Calculated properties

Compound; System; Method; Remark; Broken back-bond count per simulation cell
initially bare diamond(100), with symmetric dimers (2×1), after adsorbing 7.9 HCl per nm²; periodic surface cell, 1.01 nm² in area; r2SCAN+rVV10; r2SCAN+rVV10's magnetism here may be an artefact; 0
initially clean, unterminated 4H-SiC(112̄0) after adsorbing 1.9 nm⁻² of H; periodic surface cell, 1.07 nm² in area; r2SCAN+rVV10; -; 0
initially bare anatase TiO₂(001) carrying 1.6 substitutional S per nm² on O sites; periodic surface cell, 1.28 nm² in area; r2SCAN+rVV10; the starting surface has a lower form; 0